a-Hf0.6Ti0.4O2 deposited on GaN
functional: DFT (r2SCAN)
remark: a learned potential made the glass
density ρ of the insulating film: 6.73 g cm⁻³
insulator's high-frequency relative permittivity ε∞: 4.37